Crystal  System  Functional  Distance from In to Ge (the 4 nearest Ge) [Å]  Stretching force constant between In and Ge (the 4 nearest Ge) [eV/Å²]
zincblende GeSi  In atom occupying a Si lattice site (InSi), modeled as ordered, charge state q = -1  r2SCAN  2.55  7.4